[DFT (r2SCAN)] Ta4Fe3 (No. 139): formation energy = 0.0 eV per atom
[DFT (r2SCAN)] HfRuZn4 (F-43m): formation energy = -0.4 eV per atom
[r²SCAN+rVV10] TlSc2I6 (C2/m): formation energy = -1.2 eV per atom
[DFT (r2SCAN)] Y4SnPS2 (No. 10): formation energy = -1.8 eV per atom
[DFT (r2SCAN)] Ac2H2TeSe (No. 164): formation energy = -1.6 eV per atom
[DFT (r2SCAN)] Hf2Ni3Si (P63/mmc): formation energy = -0.7 eV per atom
[DFT (r2SCAN)] MgV6P4 (No. 187): formation energy = -0.8 eV per atom
[r²SCAN+rVV10] C21H12F3NO3 (No. 2): formation energy = -0.3 eV per atom
[DFT (r2SCAN)] LiBaPt2Sn2 (P-3m1): formation energy = -0.8 eV per atom
[r²SCAN+rVV10] TeAt (No. 12): formation energy = 0.0 eV per atom
[DFT (r2SCAN)] RbAs4F13 (I-4): formation energy = -2.4 eV per atom
[r²SCAN+rVV10] Pb3Te2Cl2 (No. 12): formation energy = -0.8 eV per atom
[DFT (r2SCAN)] Ir2PdZn4 (I4/mmm): formation energy = -0.3 eV per atom
[DFT (r2SCAN)] ZrPdIn (No. 189): formation energy = -0.7 eV per atom
[DFT (r2SCAN)] Sc4Pd2AgGa (No. 166): formation energy = -0.7 eV per atom
[r²SCAN+U] Sr8Fe2Ru2O13 (C2/m): formation energy = -2.5 eV per atom
[DFT (r2SCAN)] Mg2Cu3Au4 (C2/m): formation energy = -0.3 eV per atom
[DFT (r2SCAN)] Mg2ZrGa (P4/mmm): formation energy = -0.3 eV per atom
[r²SCAN+rVV10] BaNi4Bi12 (Im-3): formation energy = -0.1 eV per atom
[r²SCAN+rVV10] UTe2I2 (C2/m): formation energy = -0.9 eV per atom
[r²SCAN+rVV10] Ca2SnP (Cmcm): formation energy = -0.9 eV per atom
[DFT (r2SCAN)] BiCuTeO6 (No. 7): formation energy = -0.9 eV per atom
[DFT (r2SCAN)] Ra3Os2O9 (No. 166): formation energy = -2.1 eV per atom
[DFT (r2SCAN)] Ta5NbRh2 (No. 115): formation energy = -0.4 eV per atom